{"formula": "AuCu3-type Tl₃Y", "xc": "r²SCAN", "plasma frequency ωp [eV]": 6.51, "√⟨v_F²⟩ [×10⁵ m/s]": 9.47, "ρλ [×10⁻¹⁶ Ω m²]": 11.8}
{"formula": "GeInPdPt₄", "sg": "No. 123", "xc": "r²SCAN", "plasma frequency ωp [eV]": 4.90, "√⟨v_F²⟩ [×10⁵ m/s]": 6.64, "ρλ [×10⁻¹⁶ Ω m²]": 14.6, "lowest free-carrier plasma energy [eV]": 4.50, "max. plasma freq. [eV]": 5.09, "resistivity–mean free path product along the best axis [×10⁻¹⁶ Ω m²]": 13.5}
{"formula": "Ag₂CeLaSb₄", "sg": "No. 99", "xc": "r2SCAN+rVV10", "plasma frequency ωp [eV]": 3.58, "√⟨v_F²⟩ [×10⁵ m/s]": 5.33, "ρλ [×10⁻¹⁶ Ω m²]": 33.0, "lowest free-carrier plasma energy [eV]": 0.91, "max. plasma freq. [eV]": 4.33, "resistivity–mean free path product along the best axis [×10⁻¹⁶ Ω m²]": 23.2}
{"formula": "As₂PSn₄", "sg": "No. 121", "xc": "r2SCAN+rVV10", "plasma frequency ωp [eV]": 3.38, "√⟨v_F²⟩ [×10⁵ m/s]": 4.70, "ρλ [×10⁻¹⁶ Ω m²]": 23.0, "lowest free-carrier plasma energy [eV]": 3.24, "max. plasma freq. [eV]": 3.65, "resistivity–mean free path product along the best axis [×10⁻¹⁶ Ω m²]": 22.4}
{"formula": "As₂NiPdSr", "sg": "No. 139", "xc": "r²SCAN", "plasma frequency ωp [eV]": 3.70, "√⟨v_F²⟩ [×10⁵ m/s]": 4.71, "ρλ [×10⁻¹⁶ Ω m²]": 19.2, "lowest free-carrier plasma energy [eV]": 1.99, "max. plasma freq. [eV]": 4.30, "resistivity–mean free path product along the best axis [×10⁻¹⁶ Ω m²]": 14.4}
{"formula": "Ba₃Nb₄O₁₅Ta", "sg": "No. 127", "xc": "r²SCAN", "plasma frequency ωp [eV]": 1.98, "√⟨v_F²⟩ [×10⁵ m/s]": 4.89, "ρλ [×10⁻¹⁶ Ω m²]": 63.1, "lowest free-carrier plasma energy [eV]": 0.79, "max. plasma freq. [eV]": 3.25, "resistivity–mean free path product along the best axis [×10⁻¹⁶ Ω m²]": 24.6}
{"formula": "IrPt₃Si₄Y₂", "sg": "No. 115", "xc": "r²SCAN", "plasma frequency ωp [eV]": 4.56, "√⟨v_F²⟩ [×10⁵ m/s]": 6.15, "ρλ [×10⁻¹⁶ Ω m²]": 15.0, "lowest free-carrier plasma energy [eV]": 3.94, "max. plasma freq. [eV]": 4.84, "resistivity–mean free path product along the best axis [×10⁻¹⁶ Ω m²]": 13.1}
{"formula": "PrPtSn", "sg": "No. 189", "xc": "r²SCAN", "plasma frequency ωp [eV]": 2.45, "√⟨v_F²⟩ [×10⁵ m/s]": 4.33, "ρλ [×10⁻¹⁶ Ω m²]": 36.5, "lowest free-carrier plasma energy [eV]": 1.97, "max. plasma freq. [eV]": 3.20, "resistivity–mean free path product along the best axis [×10⁻¹⁶ Ω m²]": 21.5}
{"formula": "LaRu₂Sn₂", "sg": "No. 139", "xc": "r²SCAN", "plasma frequency ωp [eV]": 3.60, "√⟨v_F²⟩ [×10⁵ m/s]": 4.90, "ρλ [×10⁻¹⁶ Ω m²]": 19.6, "lowest free-carrier plasma energy [eV]": 2.91, "max. plasma freq. [eV]": 4.67, "resistivity–mean free path product along the best axis [×10⁻¹⁶ Ω m²]": 12.5}
{"formula": "BiPd₂Y₂", "sg": "No. 127", "xc": "r²SCAN", "plasma frequency ωp [eV]": 4.45, "√⟨v_F²⟩ [×10⁵ m/s]": 5.36, "ρλ [×10⁻¹⁶ Ω m²]": 14.9, "lowest free-carrier plasma energy [eV]": 3.33, "max. plasma freq. [eV]": 6.10, "resistivity–mean free path product along the best axis [×10⁻¹⁶ Ω m²]": 9.08}
{"formula": "Ca₃Cd₂Tl", "sg": "No. 65", "xc": "r²SCAN", "plasma frequency ωp [eV]": 5.62, "√⟨v_F²⟩ [×10⁵ m/s]": 7.94, "ρλ [×10⁻¹⁶ Ω m²]": 13.2, "lowest free-carrier plasma energy [eV]": 5.52, "max. plasma freq. [eV]": 5.73, "resistivity–mean free path product along the best axis [×10⁻¹⁶ Ω m²]": 12.5}
{"formula": "BaGe₃Ir", "sg": "No. 107", "xc": "r²SCAN", "plasma frequency ωp [eV]": 3.90, "√⟨v_F²⟩ [×10⁵ m/s]": 6.12, "ρλ [×10⁻¹⁶ Ω m²]": 20.8, "lowest free-carrier plasma energy [eV]": 3.61, "max. plasma freq. [eV]": 4.42, "resistivity–mean free path product along the best axis [×10⁻¹⁶ Ω m²]": 15.6}
{"formula": "In₂MoNi₉", "sg": "No. 123", "xc": "r²SCAN", "plasma frequency ωp [eV]": 2.18, "√⟨v_F²⟩ [×10⁵ m/s]": 2.72, "ρλ [×10⁻¹⁶ Ω m²]": 32.3, "lowest free-carrier plasma energy [eV]": 1.54, "max. plasma freq. [eV]": 2.44, "resistivity–mean free path product along the best axis [×10⁻¹⁶ Ω m²]": 25.9}
{"formula": "CaMnIn4O8", "sg": "R3m", "xc": "r2SCAN+U", "plasma frequency ωp [eV]": 0.58, "√⟨v_F²⟩ [×10⁵ m/s]": 2.02, "ρλ [×10⁻¹⁶ Ω m²]": 457, "lowest free-carrier plasma energy [eV]": 0.56, "max. plasma freq. [eV]": 0.61, "resistivity–mean free path product along the best axis [×10⁻¹⁶ Ω m²]": 381}
{"formula": "Au₃Ga₄PtY₂", "sg": "No. 115", "xc": "r²SCAN", "plasma frequency ωp [eV]": 5.19, "√⟨v_F²⟩ [×10⁵ m/s]": 6.64, "ρλ [×10⁻¹⁶ Ω m²]": 12.5, "lowest free-carrier plasma energy [eV]": 4.31, "max. plasma freq. [eV]": 5.58, "resistivity–mean free path product along the best axis [×10⁻¹⁶ Ω m²]": 10.8}
{"formula": "AgAu₃Ge₄Sr₂", "sg": "No. 115", "xc": "r²SCAN", "plasma frequency ωp [eV]": 4.87, "√⟨v_F²⟩ [×10⁵ m/s]": 7.33, "ρλ [×10⁻¹⁶ Ω m²]": 15.9, "lowest free-carrier plasma energy [eV]": 4.16, "max. plasma freq. [eV]": 5.19, "resistivity–mean free path product along the best axis [×10⁻¹⁶ Ω m²]": 13.7}